| Compound | Space group | System | Functional | Result |
|---|---|---|---|---|
| LuAlO₃ | Pnma, No. 62 | - | HSE06 | calculated minimum vertical gap between the valence and conduction bands 7.76 eV; calculated electronic band gap Eg with SOC included 7.72 eV |
| Zn₂TaN₃ | Cmc2₁, No. 36 | start: r²SCAN | G₀W₀@r²SCAN | G0W0-corrected r2SCAN minimum direct band gap 3.87 eV; lowest direct bandgap relative to the fundamental bandgap (one-shot GW from r2SCAN) 0.23 eV |